First-principles data

PBEsol run on Ta [Im-3m], randomly placed Ru atoms on Ta sites, 6.0 per 100 lattice sites finished: mass density = 17.0 g/cm3, relative volume difference from the pristine crystal with the same number of sites (uncertain by 0.5 percentage points or more) = -1.8 %
PBEsol run on Zr3Al [#221], aluminum atoms randomly occupying zirconium lattice sites, 8% of Zr sites, equivalent to 5.8 per 100 total lattice sites finished: mass density = 5.94 g/cm3, relative volume difference from the pristine crystal with the same number of sites (uncertain by 0.5 percentage points or more) = -1.6 %
r2SCAN+rVV10 run on monoclinic (P21/c) Hf0.5Zr0.5O2 with La on 3.12% of cation sites and H on 1.56% of anion sites, fully relaxed, single Zr16Hf15LaO63H SQS finished: ρ = 7.850 g/cm3, effective polar phonon frequency ω_eff = 345 cm-1
rev-vdW-DF2 run on solid Tb(C5H4SiMe3)3 (C5H4SiMe3 has SMILES C[Si](C)(C)c1cc[cH-]c1), molecular lattice, primitive orthorhombic, sp. gr. Pbca, Z = 8 finished: mass density = 1.473 g/cm3, shortest of the three unit-cell edge lengths = 8.158 Å, median of the three unit-cell edge lengths = 21.976 Å, lattice constant along the longest cell axis = 28.708 Å